trigonal Hf3S3Se2Te in P3m1 / MS1 (remark: doubtful: it includes the strain energy of another functional's geometry) / E_f: -1.39 eV per atom
monoclinic AsCo4O4P3 in Cm / HSE06 / theoretical direct band gap: 2.224 eV
tetragonal carbon dioxide in P42/mnm / r2SCAN+D3(BJ) / ΔE (vs. Pa-3 phase): 8.81 meV/atom
orthorhombic Cu6GaSb (copper gallium antimonide) in Pmm2, at 5 GPa / SevenNet-0 (machine-learned potential) / cell volume per atom: 13.2 A^3/atom